Relaxed structures from a DFT study of these cases:
- P on C's site with added H near the interface of SiO2 on 4H-SiC(11-20)
- P on C's site near the interface of SiO2 on 4H-SiC(11-20)

They can include metastable forms and reference structures, such as a clean host or a free molecule. Learned potentials proposed many of the starting structures, and made any amorphous part.

A periodic cell (C79H5O57PSi106, charge +1, net moment 1 μB), relaxed in r2SCAN:
248
Lattice="10.6618 0 0 0 10.0772 0 0.455 0.5969 26.1351" pbc="T T T"
C 8.104 2.128 0.503
Si 2.809 0.175 0.6
C 2.827 2.096 0.567
C 4.556 7.096 0.636
C 6.422 9.536 0.619
Si 8.123 0.23 0.703
Si 6.333 2.744 0.746
Si 4.575 5.204 0.688
C 10.055 7.24 0.729
Si 6.349 7.641 0.651
C 1.091 9.533 0.74
Si 1.025 2.655 0.755
C 0.941 4.551 0.757
C 6.343 4.616 0.791
Si 9.927 5.371 0.758
Si 1.179 7.689 0.872
Si 9.027 2.751 2.112
Si 0.133 0.195 2.204
Si 5.455 0.171 2.151
C 0.126 2.079 2.249
C 5.468 2.059 2.239
Si 3.705 2.69 2.161
C 3.693 4.574 2.216
C 9.034 4.642 2.244
C 7.277 7.128 2.208
Si 3.726 7.734 2.227
Si 9.053 7.792 2.217
C 3.682 9.638 2.174
C 9.023 9.679 2.214
Si 1.92 5.185 2.264
Si 7.256 5.245 2.283
C 1.991 7.054 2.355
Si 2.81 0.192 3.721
Si 8.137 0.22 3.738
C 2.803 2.084 3.72
C 8.142 2.112 3.701
Si 6.388 7.756 3.746
C 1.038 9.633 3.745
C 6.368 9.639 3.712
Si 1.022 2.705 3.773
Si 6.361 2.707 3.758
C 1.026 4.586 3.798
C 6.358 4.596 3.792
Si 4.587 5.223 3.755
Si 9.919 5.237 3.78
C 4.621 7.123 3.754
C 9.924 7.138 3.766
Si 1.044 7.744 3.802
Si 0.145 0.195 5.283
Si 5.477 0.194 5.262
C 0.14 2.085 5.308
C 5.475 2.086 5.295
Si 3.697 2.711 5.265
Si 9.029 2.72 5.266
C 3.699 4.6 5.297
C 9.03 4.606 5.311
Si 1.924 5.23 5.314
Si 7.254 5.235 5.31
C 1.933 7.125 5.33
C 7.264 7.131 5.295
Si 3.71 7.751 5.28
Si 9.034 7.761 5.293
C 3.702 9.639 5.265
C 9.027 9.651 5.281
Si 2.814 0.198 6.8
Si 8.143 0.202 6.815
C 2.81 2.093 6.813
C 8.14 2.095 6.818
Si 1.032 2.716 6.837
Si 6.364 2.716 6.825
C 6.366 4.605 6.848
Si 4.592 5.236 6.829
Si 9.922 5.238 6.836
C 4.598 7.129 6.818
C 9.924 7.134 6.835
Si 1.04 7.757 6.845
Si 6.371 7.757 6.822
C 1.036 9.645 6.828
C 6.368 9.644 6.813
C 1.036 4.604 6.854
Si 5.481 0.2 8.349
Si 3.699 2.723 8.345
Si 3.706 7.758 8.337
C 3.706 9.646 8.338
Si 0.147 0.203 8.362
C 5.477 2.096 8.37
C 10.805 2.096 8.387
Si 9.031 2.72 8.357
C 3.705 4.609 8.377
C 9.033 4.608 8.375
Si 1.928 5.238 8.381
Si 7.259 5.241 8.371
C 1.931 7.134 8.385
C 7.257 7.135 8.373
Si 9.032 7.761 8.36
C 9.033 9.649 8.36
C 2.804 2.103 9.876
C 8.144 2.097 9.908
Si 1.032 2.724 9.923
Si 6.368 2.719 9.9
C 1.042 4.61 9.929
C 6.372 4.613 9.923
Si 4.594 5.236 9.914
Si 9.93 5.241 9.897
C 4.597 7.131 9.881
C 9.928 7.133 9.895
Si 1.029 7.762 9.905
Si 6.375 7.764 9.904
C 6.377 9.648 9.901
C 1.042 9.654 9.903
Si 2.81 10.297 9.854
Si 8.156 10.279 9.895
Si 3.631 7.822 11.313
C 5.473 2.094 11.443
Si 3.685 2.691 11.413
Si 9.041 2.723 11.436
C 9.047 4.611 11.443
Si 7.274 5.255 11.435
C 7.3 7.15 11.447
Si 9.075 7.766 11.429
C 3.696 9.68 11.378
C 9.063 9.651 11.428
Si 5.489 10.28 11.427
Si 10.829 10.283 11.447
C 10.806 2.106 11.496
C 3.704 4.58 11.459
Si 1.934 5.238 11.463
C 1.901 7.135 11.457
C 2.764 2.037 12.908
C 8.14 2.086 12.98
Si 6.381 2.72 12.954
C 1.092 4.633 13.04
C 6.391 4.593 13.002
Si 4.57 5.08 13.041
Si 9.968 5.245 12.953
C 9.939 7.126 12.981
Si 1.036 7.765 13.028
Si 6.553 7.857 13.006
C 1.027 9.634 12.993
C 6.458 9.714 12.982
Si 2.799 10.221 12.951
Si 8.209 10.276 12.97
Si 1.045 2.734 13.052
P 4.509 7.273 13.217
C 3.871 9.608 14.282
Si 3.58 2.575 14.435
Si 9.024 2.717 14.447
Si 7.369 5.283 14.392
H 2.889 7.524 14.383
Si 5.513 10.391 14.448
C 5.406 2.173 14.47
C 9.069 4.595 14.488
C 7.36 7.141 14.535
Si 9.097 7.713 14.542
C 9.067 9.568 14.492
Si 10.795 10.216 14.539
C 10.77 2.034 14.597
C 3.688 4.475 14.622
Si 1.965 5.323 14.607
C 1.878 7.198 14.638
H 8.553 9.944 15.389
H 2.989 2.008 15.671
O 5.716 2.878 15.718
O 0.968 4.956 15.835
O 9.768 6.905 15.847
O 6.358 5.273 15.868
Si 10.045 5.286 15.944
Si 4.306 8.895 15.902
O 0.737 9.52 15.886
O 8.491 2.312 15.961
O 0.375 2.405 16.015
Si 4.936 4.306 15.986
O 5.73 9.772 15.993
Si 6.464 7 16.142
O 4.9 7.373 16.147
Si 1.627 8.201 16.229
O 3.005 8.915 16.819
Si 9.715 2.764 16.963
O 9.592 4.392 17.228
O 4.364 4.567 17.442
O 7.204 7.197 17.543
O 1.188 7.312 17.516
O 9.713 2.018 18.358
O 5.636 8.665 18.949
Si 4.485 4.25 19.032
Si 7.106 7.979 18.991
Si 1.457 7.651 19.084
O 8.414 8.932 19.062
O 3.937 2.777 19.302
O 3.019 7.977 19.321
O 6.049 4.349 19.4
O 0.437 8.86 19.414
O 3.812 10.366 19.582
O 3.627 5.325 19.844
Si 4.269 8.856 19.812
Si 9.302 2.104 19.924
O 1.21 6.371 20.05
O 7.752 2.489 20.072
Si 9.669 9.203 20.077
Si 3.298 1.638 20.24
O 1.694 1.828 20.268
O 7.183 7.05 20.288
O 9.587 0.657 20.537
O 10.198 3.161 20.743
Si 6.844 3.678 20.652
Si 2.401 5.618 20.868
Si 1.006 2.846 21.33
O 1.823 4.234 21.431
O 7.724 4.804 21.382
O 9.584 8.352 21.427
O 4.577 8.503 21.355
O 5.768 3.175 21.715
Si 7.159 6.274 21.708
O 3.704 1.688 21.799
O 3.001 6.503 22.087
O 5.632 6.259 22.25
Si 4.387 7.286 22.409
Si 4.972 2.156 22.664
O 0.998 2.198 22.822
O 8.09 6.919 22.858
Si 8.931 8.302 22.892
O 5.88 0.884 22.994
O 7.933 9.523 23.187
Si 7.17 0.653 23.938
O 8.058 2.015 23.909
O 4.401 7.906 23.892
O 4.52 2.892 24.014
O 10.039 3.747 24.02
O 10.132 8.274 23.976
Si 0.85 3.096 24.162
O 2.211 3.997 24.321
O 7.595 4.558 24.423
Si 8.639 3.293 24.724
Si 3.634 3.67 25.101
Si 3.963 8.367 25.365
Si 10.308 8.996 25.404
O 6.461 10.498 25.401
O 4.317 5.101 25.504
Si 7.78 5.805 25.48
O 7.465 7.434 25.463
O 0.975 9.97 25.513
O 3.87 10.006 25.458
O 9.152 10.129 25.516
O 0.747 2.454 25.647
H 6.011 2.904 25.721
O 9.391 5.661 25.651
O 2.477 7.755 25.691
H 1.922 5.541 26.02

A periodic cell (C79H5O57PSi106), relaxed in r2SCAN:
248
Lattice="10.6618 0 0 0 10.0772 0 0.455 0.5969 26.1351" pbc="T T T"
C 8.11 2.118 0.507
Si 2.818 0.163 0.602
C 2.834 2.083 0.569
C 4.566 7.084 0.633
Si 6.357 7.63 0.648
C 6.429 9.527 0.619
Si 8.131 0.219 0.705
Si 4.582 5.192 0.69
C 10.066 7.226 0.728
C 1.1 9.518 0.738
Si 1.031 2.64 0.755
Si 6.339 2.733 0.75
C 0.947 4.536 0.758
C 6.35 4.605 0.794
Si 9.935 5.358 0.762
Si 1.191 7.674 0.867
Si 9.035 2.736 2.117
Si 0.142 0.179 2.205
Si 5.465 0.156 2.154
C 5.476 2.045 2.241
C 0.134 2.063 2.249
Si 3.712 2.675 2.164
C 3.701 4.559 2.216
C 9.043 4.627 2.247
C 7.288 7.115 2.204
Si 3.737 7.719 2.225
Si 9.065 7.778 2.217
C 3.692 9.623 2.173
C 9.032 9.665 2.214
Si 1.929 5.169 2.266
Si 7.265 5.231 2.286
C 2.001 7.039 2.35
Si 2.82 0.175 3.724
Si 8.148 0.203 3.742
C 2.813 2.067 3.72
C 8.152 2.095 3.703
C 4.633 7.106 3.749
Si 6.4 7.739 3.746
C 1.048 9.616 3.743
C 6.378 9.623 3.711
Si 1.032 2.688 3.776
Si 6.371 2.69 3.763
C 1.037 4.569 3.798
C 6.369 4.58 3.793
Si 4.598 5.207 3.757
Si 9.93 5.22 3.784
C 9.936 7.121 3.764
Si 1.056 7.726 3.802
Si 0.157 0.176 5.288
Si 5.488 0.175 5.266
C 0.152 2.067 5.309
C 5.487 2.068 5.298
Si 3.708 2.692 5.269
Si 9.04 2.701 5.273
C 3.711 4.581 5.295
C 9.042 4.588 5.311
Si 1.936 5.211 5.317
Si 7.266 5.216 5.315
C 1.945 7.106 5.326
C 7.277 7.112 5.29
Si 3.723 7.732 5.28
Si 9.048 7.742 5.295
C 3.713 9.62 5.263
C 9.038 9.633 5.28
Si 2.828 0.176 6.804
Si 8.156 0.181 6.819
C 2.824 2.072 6.811
C 8.153 2.075 6.82
Si 1.045 2.695 6.844
Si 6.377 2.695 6.836
C 6.38 4.584 6.849
Si 4.606 5.214 6.831
Si 9.936 5.217 6.841
C 4.612 7.108 6.81
C 9.939 7.114 6.831
Si 1.054 7.736 6.848
Si 6.385 7.736 6.822
C 1.049 9.624 6.828
C 6.381 9.624 6.81
C 1.05 4.583 6.853
Si 3.724 7.733 8.337
C 3.72 9.621 8.334
C 0.157 2.074 8.388
C 5.493 2.073 8.379
Si 3.714 2.698 8.35
Si 9.044 2.698 8.367
C 3.722 4.586 8.373
C 9.049 4.586 8.375
Si 1.945 5.215 8.386
Si 7.274 5.218 8.38
C 1.948 7.112 8.381
C 7.273 7.112 8.364
Si 9.048 7.738 8.362
C 9.046 9.626 8.356
Si 0.159 10.258 8.369
Si 5.496 10.255 8.354
C 2.818 2.068 9.869
C 8.16 2.075 9.912
Si 1.048 2.699 9.932
Si 6.383 2.697 9.925
C 1.061 4.586 9.926
C 6.393 4.589 9.925
Si 4.614 5.209 9.916
Si 9.947 5.216 9.905
C 4.617 7.108 9.87
C 9.948 7.109 9.885
Si 1.045 7.738 9.909
Si 6.398 7.738 9.904
C 1.052 9.629 9.905
C 6.389 9.625 9.895
Si 2.823 10.265 9.857
Si 8.169 10.256 9.898
Si 3.646 7.787 11.31
Si 3.701 2.663 11.407
Si 9.057 2.702 11.448
C 3.719 4.533 11.436
C 9.072 4.588 11.445
C 1.921 7.111 11.447
C 7.334 7.115 11.428
Si 9.109 7.74 11.432
C 9.077 9.627 11.421
C 3.7 9.658 11.383
Si 5.501 10.264 11.43
C 5.492 2.074 11.472
C 10.825 2.086 11.503
Si 1.958 5.212 11.467
Si 7.293 5.215 11.46
Si 10.842 10.261 11.463
C 2.779 2.051 12.902
Si 2.794 10.271 12.95
C 8.165 2.054 12.985
Si 6.409 2.678 13.03
C 6.439 4.547 13.017
C 1.118 4.628 13.041
Si 4.613 4.948 13.03
Si 9.988 5.234 12.966
C 9.995 7.115 12.977
Si 6.571 7.812 12.977
C 1.053 9.621 13.012
C 6.436 9.682 12.959
Si 8.196 10.246 12.958
Si 1.065 2.735 13.065
Si 1.118 7.743 13.06
P 4.544 7.08 13.152
H 4.347 9.069 13.443
C 3.902 9.614 14.266
Si 9.035 2.726 14.449
Si 3.612 2.515 14.465
C 9.075 4.606 14.482
Si 7.323 5.297 14.508
C 7.355 7.163 14.526
Si 9.097 7.699 14.508
C 9.069 9.554 14.45
Si 10.778 10.205 14.543
C 10.781 2.027 14.606
C 5.438 2.066 14.568
C 3.731 4.407 14.625
Si 2.027 5.311 14.61
Si 5.575 10.277 14.562
C 1.975 7.196 14.676
Si 3.586 8.078 15.228
H 8.561 9.931 15.346
H 2.937 1.915 15.634
O 0.995 4.957 15.822
O 9.8 6.912 15.817
O 6.31 9.5 15.812
O 5.548 2.697 15.891
O 6.44 5.03 15.857
Si 10.065 5.282 15.923
O 4.886 7.321 15.942
O 0.599 9.48 15.927
O 8.495 2.322 15.963
O 0.382 2.398 16.026
Si 5.011 4.269 16.009
Si 6.419 7.853 16.006
Si 1.398 8.098 16.266
O 2.89 8.643 16.616
Si 9.72 2.777 16.962
O 9.626 4.402 17.225
O 4.333 4.588 17.426
O 7.14 7.515 17.422
O 0.976 7.287 17.614
O 9.708 2.045 18.37
Si 7.104 8.117 18.938
Si 4.441 4.29 19.005
O 5.641 8.811 19.031
Si 1.419 7.7 19.119
O 8.428 9.052 19.084
O 3.008 7.977 19.244
O 3.949 2.799 19.304
O 5.993 4.414 19.422
O 0.474 8.971 19.467
O 3.663 10.388 19.551
O 3.541 5.324 19.835
Si 4.209 8.908 19.777
Si 9.278 2.165 19.924
O 7.722 2.539 20.046
O 1.176 6.467 20.147
Si 9.684 9.297 20.095
Si 3.258 1.684 20.222
O 7.227 7.091 20.174
O 1.663 1.931 20.259
O 9.585 0.742 20.588
Si 6.812 3.724 20.636
O 10.156 3.236 20.752
Si 2.367 5.659 20.898
Si 0.962 2.91 21.337
O 7.709 4.851 21.343
O 4.457 8.579 21.346
O 9.602 8.421 21.431
O 1.762 4.298 21.494
Si 7.166 6.341 21.606
O 5.781 3.199 21.737
O 3.699 1.706 21.777
O 5.637 6.353 22.142
O 3.01 6.509 22.119
Si 4.376 7.339 22.379
Si 4.965 2.166 22.647
O 0.977 2.214 22.813
O 8.081 6.953 22.793
Si 8.93 8.323 22.878
O 5.87 0.891 22.991
O 7.928 9.534 23.201
Si 7.157 0.662 23.937
O 8.056 2.017 23.914
O 4.432 7.914 23.886
O 4.513 2.88 24.012
O 10.04 3.751 24.037
O 10.12 8.262 23.979
Si 0.85 3.094 24.164
O 2.212 3.991 24.333
O 7.598 4.557 24.423
Si 8.639 3.291 24.728
Si 3.638 3.659 25.103
Si 3.977 8.358 25.357
Si 10.313 8.983 25.403
O 6.462 10.501 25.405
O 4.324 5.089 25.506
Si 7.784 5.797 25.483
O 7.469 7.424 25.456
O 0.985 9.952 25.51
O 3.879 9.996 25.459
O 9.165 10.122 25.521
O 0.753 2.44 25.646
H 6.018 2.899 25.723
O 9.394 5.655 25.658
O 2.491 7.744 25.684
H 1.928 5.527 26.021

A periodic cell (C79H5O57PSi106, charge -1, net moment 1 μB), relaxed in r2SCAN:
248
Lattice="10.6618 0 0 0 10.0772 0 0.455 0.5969 26.1351" pbc="T T T"
C 8.109 2.124 0.506
Si 2.818 0.167 0.603
C 2.833 2.088 0.57
C 4.565 7.089 0.633
C 6.43 9.531 0.621
Si 8.131 0.224 0.708
Si 4.582 5.197 0.692
C 10.066 7.232 0.727
Si 6.357 7.635 0.65
C 1.1 9.524 0.738
Si 1.03 2.645 0.757
Si 6.338 2.739 0.752
C 0.946 4.542 0.757
C 6.349 4.611 0.793
Si 9.934 5.364 0.763
Si 1.191 7.68 0.868
Si 9.034 2.742 2.12
Si 0.142 0.184 2.208
Si 5.464 0.162 2.156
C 0.133 2.068 2.248
C 5.475 2.05 2.239
Si 3.71 2.681 2.167
C 3.7 4.564 2.214
C 9.042 4.633 2.245
C 7.288 7.12 2.203
Si 3.736 7.724 2.228
Si 9.064 7.783 2.219
C 3.691 9.628 2.172
C 9.032 9.67 2.213
Si 1.927 5.174 2.268
Si 7.264 5.236 2.288
C 2.001 7.044 2.349
Si 2.819 0.18 3.726
Si 8.147 0.208 3.744
C 2.811 2.073 3.718
C 8.15 2.101 3.7
C 4.632 7.112 3.747
Si 6.399 7.745 3.748
C 1.047 9.622 3.741
C 6.377 9.629 3.709
Si 1.029 2.694 3.779
Si 6.368 2.696 3.766
C 1.036 4.575 3.795
C 6.368 4.585 3.791
Si 4.596 5.212 3.76
Si 9.929 5.225 3.786
C 9.935 7.127 3.762
Si 1.056 7.732 3.804
Si 0.156 0.182 5.291
Si 5.487 0.181 5.268
C 0.149 2.073 5.305
C 5.484 2.074 5.295
Si 3.705 2.698 5.273
Si 9.038 2.707 5.276
C 3.709 4.588 5.291
C 9.04 4.594 5.308
Si 1.934 5.216 5.321
Si 7.264 5.221 5.318
C 1.944 7.112 5.323
C 7.276 7.117 5.287
Si 3.721 7.738 5.284
Si 9.047 7.747 5.298
C 3.711 9.626 5.26
C 9.037 9.638 5.277
Si 2.825 0.183 6.806
Si 8.154 0.187 6.822
C 2.82 2.078 6.807
C 8.15 2.081 6.815
Si 1.042 2.703 6.847
Si 6.374 2.702 6.839
C 1.048 4.59 6.849
C 6.377 4.59 6.844
Si 4.602 5.22 6.835
Si 9.934 5.222 6.845
C 4.61 7.114 6.808
C 9.937 7.12 6.827
Si 6.383 7.741 6.826
C 1.047 9.63 6.823
C 6.379 9.63 6.805
Si 1.053 7.741 6.852
Si 3.721 7.738 8.342
C 3.717 9.628 8.329
C 0.154 2.083 8.384
C 5.488 2.079 8.373
Si 3.709 2.708 8.355
Si 9.042 2.706 8.37
C 3.716 4.593 8.365
C 9.047 4.592 8.37
Si 1.938 5.219 8.399
Si 7.272 5.223 8.384
C 1.946 7.118 8.376
C 7.271 7.118 8.358
Si 9.046 7.743 8.365
C 9.044 9.632 8.351
Si 0.158 10.267 8.372
Si 5.493 10.261 8.355
C 2.814 2.079 9.867
C 8.154 2.079 9.905
Si 1.046 2.718 9.938
Si 6.378 2.705 9.927
C 1.062 4.6 9.933
C 6.386 4.595 9.915
Si 4.608 5.209 9.92
Si 9.949 5.22 9.91
C 4.613 7.11 9.867
C 9.943 7.115 9.88
Si 1.042 7.743 9.91
Si 6.392 7.742 9.905
C 1.051 9.635 9.897
C 6.388 9.63 9.886
Si 2.819 10.278 9.857
Si 8.167 10.261 9.899
Si 3.642 7.801 11.313
Si 3.705 2.674 11.415
Si 9.05 2.711 11.447
C 3.732 4.534 11.422
C 9.045 4.593 11.429
C 1.913 7.129 11.442
C 7.324 7.12 11.42
Si 9.101 7.742 11.431
C 9.074 9.631 11.416
C 3.71 9.662 11.363
Si 5.501 10.268 11.428
C 5.491 2.076 11.465
C 10.814 2.079 11.487
Si 1.977 5.229 11.531
Si 7.267 5.218 11.468
Si 10.841 10.264 11.459
C 2.78 2.034 12.9
C 6.45 9.698 12.936
Si 2.826 10.238 12.941
C 8.157 2.074 12.983
Si 6.389 2.704 13.028
C 1.04 4.573 13.009
C 6.395 4.576 13.015
Si 9.963 5.22 12.953
C 9.984 7.11 12.967
Si 6.582 7.845 12.973
C 1.056 9.629 13.004
Si 8.198 10.268 12.955
Si 1.052 2.718 13.054
Si 4.517 5.04 13.072
H 2.896 5.854 13.132
Si 1.107 7.754 13.064
P 4.554 7.203 13.175
C 3.882 9.622 14.298
Si 9.033 2.741 14.447
C 9.07 9.555 14.439
Si 3.608 2.512 14.467
C 9.06 4.616 14.479
Si 2.073 5.348 14.476
Si 7.305 5.298 14.499
C 7.35 7.166 14.524
Si 9.094 7.697 14.5
Si 5.564 10.246 14.517
Si 10.78 10.21 14.54
C 5.431 2.042 14.558
C 10.774 2.025 14.6
C 3.75 4.373 14.664
C 1.944 7.242 14.689
Si 3.576 8.093 15.223
H 8.564 9.933 15.335
H 2.935 1.896 15.631
O 1.025 4.984 15.734
O 9.804 6.924 15.809
O 6.311 9.497 15.786
O 5.585 2.653 15.887
O 6.44 5.016 15.861
Si 10.11 5.294 15.882
O 4.877 7.328 15.949
O 0.591 9.513 15.943
O 8.51 2.342 15.973
O 0.399 2.401 16.015
Si 5.026 4.222 16.006
Si 6.409 7.855 15.991
Si 1.392 8.122 16.259
O 2.89 8.653 16.632
Si 9.748 2.803 16.946
O 9.683 4.426 17.207
O 4.366 4.548 17.438
O 7.13 7.529 17.42
O 0.968 7.312 17.618
O 9.724 2.077 18.366
Si 7.113 8.127 18.927
Si 4.459 4.279 19.009
Si 1.432 7.708 19.11
O 5.657 8.839 19.051
O 8.447 9.051 19.081
O 4.01 2.776 19.333
O 3.029 7.955 19.255
O 6 4.444 19.459
O 0.503 8.988 19.487
O 3.632 10.375 19.567
O 3.525 5.291 19.834
Si 4.215 8.908 19.778
Si 9.286 2.181 19.911
O 7.729 2.55 20.051
O 1.179 6.479 20.147
Si 9.702 9.308 20.087
Si 3.268 1.685 20.23
O 7.235 7.101 20.172
O 1.68 1.97 20.257
O 9.594 0.756 20.575
Si 6.823 3.732 20.651
O 10.154 3.246 20.76
Si 2.365 5.665 20.894
Si 0.962 2.93 21.34
O 7.722 4.86 21.359
O 9.612 8.44 21.431
O 4.467 8.588 21.351
O 1.743 4.325 21.522
Si 7.175 6.352 21.6
O 3.703 1.703 21.789
O 5.799 3.199 21.758
O 5.648 6.362 22.145
O 3.021 6.514 22.112
Si 4.384 7.346 22.377
Si 4.971 2.167 22.654
O 0.979 2.221 22.812
O 8.09 6.966 22.789
Si 8.938 8.335 22.874
O 5.871 0.89 22.999
O 7.935 9.543 23.203
Si 7.161 0.667 23.94
O 8.056 2.024 23.915
O 4.432 7.916 23.887
O 4.514 2.881 24.018
O 10.041 3.757 24.038
O 10.124 8.271 23.979
Si 0.852 3.101 24.163
O 2.214 3.997 24.334
O 7.6 4.563 24.423
Si 8.64 3.297 24.731
Si 3.638 3.663 25.106
Si 3.977 8.363 25.358
Si 10.313 8.989 25.404
O 6.464 10.506 25.407
O 4.325 5.094 25.506
Si 7.784 5.803 25.484
O 7.468 7.43 25.456
O 0.984 9.959 25.509
O 3.878 10.001 25.458
O 9.165 10.129 25.522
O 0.754 2.445 25.644
H 6.02 2.907 25.721
O 9.394 5.662 25.657
O 2.49 7.751 25.683
H 1.927 5.532 26.02

A periodic cell (C79H5O57PSi106, charge -1, net moment 1 μB), relaxed in r2SCAN:
248
Lattice="10.6618 0 0 0 10.0772 0 0.455 0.5969 26.1351" pbc="T T T"
C 8.109 2.129 0.499
Si 2.815 0.174 0.604
C 2.834 2.096 0.564
C 4.561 7.095 0.634
C 6.426 9.54 0.616
Si 8.129 0.23 0.706
Si 4.582 5.205 0.695
C 10.059 7.242 0.727
Si 6.352 7.645 0.655
C 1.096 9.533 0.734
Si 1.032 2.658 0.761
Si 6.337 2.744 0.75
C 0.947 4.553 0.753
C 6.35 4.616 0.792
Si 9.933 5.371 0.763
Si 1.184 7.689 0.876
Si 9.035 2.751 2.117
Si 0.143 0.195 2.206
Si 5.46 0.167 2.153
C 0.132 2.078 2.245
C 5.474 2.058 2.236
Si 3.709 2.691 2.168
C 3.699 4.574 2.213
C 9.043 4.641 2.242
C 7.282 7.129 2.204
Si 3.734 7.736 2.233
Si 9.057 7.793 2.223
C 3.688 9.637 2.171
C 9.03 9.68 2.211
Si 1.926 5.183 2.268
Si 7.264 5.247 2.29
C 1.995 7.054 2.353
Si 2.816 0.192 3.724
Si 8.142 0.22 3.745
C 2.809 2.083 3.717
C 8.149 2.112 3.696
Si 6.392 7.759 3.747
C 1.044 9.633 3.739
C 6.372 9.64 3.709
Si 1.029 2.705 3.775
Si 6.367 2.709 3.763
C 1.033 4.586 3.795
C 6.367 4.598 3.789
Si 4.596 5.223 3.758
Si 9.926 5.238 3.786
C 4.624 7.122 3.753
C 9.928 7.138 3.764
Si 1.048 7.745 3.809
Si 0.152 0.193 5.288
Si 5.485 0.197 5.269
C 0.147 2.084 5.302
C 5.481 2.087 5.29
Si 3.705 2.711 5.267
Si 9.035 2.722 5.273
C 3.708 4.6 5.291
C 9.037 4.607 5.307
Si 1.933 5.232 5.32
Si 7.261 5.234 5.314
C 1.937 7.125 5.327
C 7.268 7.131 5.292
Si 3.714 7.752 5.287
Si 9.04 7.762 5.299
C 3.708 9.64 5.265
C 9.033 9.652 5.279
Si 2.822 0.198 6.809
Si 8.149 0.201 6.819
C 2.817 2.093 6.806
C 8.146 2.094 6.813
Si 1.038 2.718 6.841
Si 6.371 2.717 6.827
C 1.046 4.605 6.848
C 6.373 4.605 6.845
Si 4.597 5.238 6.832
Si 9.932 5.236 6.838
C 4.603 7.13 6.814
C 9.928 7.134 6.834
Si 1.044 7.758 6.848
Si 6.376 7.759 6.827
C 1.042 9.645 6.825
C 6.375 9.645 6.81
Si 3.712 7.759 8.343
C 3.712 9.646 8.339
Si 0.154 0.204 8.37
Si 5.486 0.2 8.354
C 0.148 2.096 8.38
C 5.484 2.096 8.363
Si 3.705 2.723 8.351
Si 9.039 2.722 8.356
C 3.713 4.609 8.368
C 9.042 4.609 8.37
Si 1.939 5.236 8.38
Si 7.267 5.245 8.378
C 1.936 7.133 8.381
C 7.261 7.137 8.368
Si 9.036 7.762 8.366
C 9.039 9.649 8.36
C 2.808 2.093 9.868
C 8.15 2.099 9.902
Si 1.042 2.724 9.921
Si 6.371 2.722 9.903
C 1.05 4.61 9.921
C 6.383 4.615 9.917
Si 4.602 5.235 9.91
Si 9.938 5.244 9.899
C 4.599 7.13 9.874
C 9.936 7.135 9.891
Si 1.039 7.763 9.91
Si 6.377 7.766 9.906
C 1.048 9.652 9.902
C 6.379 9.65 9.901
Si 2.82 10.288 9.871
Si 8.159 10.28 9.901
Si 3.65 7.814 11.336
C 5.478 2.095 11.437
Si 3.689 2.693 11.406
Si 9.05 2.726 11.436
C 3.708 4.568 11.433
C 9.057 4.613 11.437
Si 7.285 5.261 11.432
C 7.308 7.155 11.438
Si 9.077 7.771 11.428
C 3.7 9.677 11.394
C 9.067 9.655 11.429
Si 5.487 10.28 11.441
C 10.815 2.109 11.489
Si 1.947 5.243 11.463
C 1.908 7.137 11.454
Si 10.836 10.287 11.452
C 2.768 2.059 12.897
Si 9.977 5.249 12.944
C 8.15 2.082 12.975
Si 1.06 2.747 13.047
Si 6.391 2.721 12.951
C 1.098 4.643 13.032
C 6.41 4.585 12.989
Si 4.588 5.07 13.005
C 9.946 7.13 12.976
Si 1.047 7.775 13.028
Si 6.53 7.861 12.995
C 1.036 9.641 12.992
C 6.444 9.722 12.991
Si 2.824 10.239 12.996
Si 8.198 10.271 12.974
P 4.514 7.206 13.213
Si 3.592 2.547 14.448
Si 9.033 2.723 14.435
Si 7.367 5.299 14.384
H 2.899 7.554 14.37
C 3.803 9.8 14.396
Si 5.474 0.337 14.468
C 5.437 2.2 14.477
C 9.07 4.603 14.484
C 7.363 7.157 14.515
Si 9.097 7.723 14.528
C 9.076 9.576 14.492
Si 10.808 10.22 14.535
C 10.779 2.041 14.593
C 3.7 4.478 14.592
Si 1.992 5.336 14.584
C 1.887 7.214 14.636
H 8.556 9.945 15.387
H 2.976 2.122 15.719
O 5.762 2.934 15.709
O 0.98 4.973 15.816
O 9.765 6.914 15.84
Si 4.936 4.339 15.946
O 6.346 5.321 15.862
Si 10.058 5.299 15.921
Si 4.272 8.962 15.876
O 0.735 9.525 15.896
O 8.504 2.325 15.962
O 0.389 2.412 16.018
O 5.773 9.744 15.989
Si 6.434 7.06 16.1
O 4.874 7.414 16.139
Si 1.637 8.207 16.22
Si 9.73 2.784 16.946
O 3.004 8.874 16.866
O 9.616 4.41 17.222
O 4.36 4.578 17.42
O 7.189 7.241 17.515
O 1.165 7.317 17.516
O 9.72 2.047 18.355
Si 4.479 4.263 18.996
Si 7.099 8.001 18.957
O 5.632 8.69 18.968
Si 1.447 7.659 19.069
O 8.406 8.959 19.06
O 3.946 2.787 19.295
O 6.039 4.368 19.397
O 3.006 7.972 19.358
O 0.438 8.877 19.419
O 3.783 10.373 19.577
O 3.613 5.323 19.828
Si 4.256 8.868 19.809
Si 9.303 2.126 19.91
O 1.194 6.381 20.047
O 7.751 2.508 20.069
Si 9.666 9.224 20.066
Si 3.296 1.656 20.229
O 1.694 1.857 20.266
O 7.191 7.064 20.258
O 9.586 0.679 20.53
Si 6.838 3.698 20.64
O 10.191 3.178 20.75
Si 2.395 5.635 20.85
Si 1.002 2.868 21.33
O 1.815 4.256 21.435
O 7.722 4.824 21.367
O 9.585 8.377 21.422
O 4.566 8.534 21.361
O 5.773 3.194 21.716
Si 7.159 6.298 21.678
O 3.712 1.701 21.787
O 3.002 6.515 22.072
O 5.632 6.283 22.222
Si 4.383 7.305 22.399
Si 4.977 2.17 22.657
O 1.003 2.212 22.818
O 8.086 6.938 22.835
Si 8.931 8.317 22.885
O 5.89 0.901 22.985
O 7.935 9.539 23.179
Si 7.176 0.668 23.937
O 8.069 2.028 23.901
O 4.399 7.905 23.89
O 4.521 2.897 24.008
O 10.047 3.754 24.02
O 10.128 8.28 23.973
Si 0.859 3.106 24.164
O 2.221 4.004 24.316
O 7.606 4.567 24.418
Si 8.647 3.301 24.731
Si 3.641 3.672 25.108
Si 3.967 8.366 25.369
Si 10.31 8.997 25.407
O 6.469 10.51 25.393
O 4.327 5.103 25.501
Si 7.785 5.808 25.487
O 7.467 7.435 25.459
O 0.977 9.969 25.503
O 3.875 10.005 25.455
O 9.154 10.132 25.511
O 0.758 2.459 25.644
H 6.02 2.916 25.717
O 9.398 5.665 25.65
O 2.479 7.757 25.687
H 1.929 5.544 26.017
